Computed values

Formula & Space group & System & Theory & Volume per atom [Å³ per atom] \\
\hline
TaNb$_3$As$_2$P$_2$ & #8 & biaxial ε$_∥$ = +0.5%, (001) plane & MACE-MPA-0 (machine-learned potential) & 16.6 \\